DFT results

At the HISS level, the (100) face of tetragonal PbSe₂Sn in P4/nmm (8.7 Å thin film) (remark: doubtful: it includes the strain energy of another functional's geometry) shows a surface formation energy of 0.18 J m-2.
According to DFT-HSE06, CsKO8Br2 in R-3m has a calculated electronic band gap of 5.82 eV.
According to DFT (LDA), tetragonal Cr₈Mo in I4/mmm (remark: doubtful: it includes the strain energy of another functional's geometry) has a heat of formation of 0.07 eV/atom.
At the DFT-r2SCAN level, orthorhombic Ge₅SiSn₂ in Pmm2 shows a length of lattice vector a of 4.140 Å, a lattice parameter b of 4.159 Å and a lattice parameter c of 11.78 Å.
At the DFT-HSE06 level, La2PdPtGa4Al8 in I4/mmm shows a K_0 of 97 GPa.
At the mBEEF level, orthorhombic AuCu₄Pd₂Sn in Amm2 (remark: doubtful: it includes the strain energy of another functional's geometry) shows a heat of formation of -0.22 eV/atom.
According to DFT-PBEsol, Zr at the Ti position (ZrTi) in B11 AgTi (1-in-16 replacement) has a ΔE_sub of 0.15 eV.
At the BEEF-vdW level, monoclinic H₈Se₃Sr₈Te in C2/m shows a calculated electronic band gap of 2.15 eV.
According to r2SCAN+D3(BJ), monoclinic MoS₃Se₅W₃ in Pm has a calculated largest eigenvalue gap in the neighborhood of the Fermi level of 1.005 eV and a calculated electronic gap between occupied and empty levels of 1.005 eV.
At the MS1 level, Pd at the Pt position (PdPt) in Cr3Si-type PtTi₃ (1-in-8 replacement) shows a density of states N(E) averaged over approximately E_F ± 0.4 eV of 1.187 states/eV per atom.
At the DFT-r2SCAN level, a slab cut parallel to the (110) plane of Sc₂ZnZr (film thickness ~9 Å, plane indexed on the ordered lattice, Y replacing the outermost Sc atoms) shows a work function of 3.44 eV.
At the DFT-PBEsol level, Ru at the Fe position (RuFe) in cubic Co₇Fe in Fm3̄m (1-in-4 replacement) shows a density of states N(E) averaged over approximately E_F ± 0.4 eV of 1.218 states/eV per atom, an electron spin polarization in an energy window around E_F of -39.68 % and a max. atomic spin moment m_s of 2.510 μB.
At the DFT-r2SCAN level, the (100) face of monoclinic CuRh₅ in C2/m (11.9 Å thin film) shows a calculated electronic band gap of 0.00 eV.
At the DFT-HSE06 level, Li4UO5 in I4/m shows a calculated lowest direct bandgap of 4.201 eV.
According to r2SCAN-L, tetragonal Al₃AuGa₃La in P4mm (remark: doubtful: it includes the strain energy of another functional's geometry) has a heat of formation of -0.44 eV/atom.
At the DFT-r2SCAN level, a neutral Cu vacancy (VCu) (site 1 of 3) in monoclinic Cu₃O₄Ti in P2/m (32-atom supercell) shows an average outward relaxation of the first-neighbor shell around the defect of 0.217 Å and a maximum host-atom displacement Δr_max of 0.217 Å.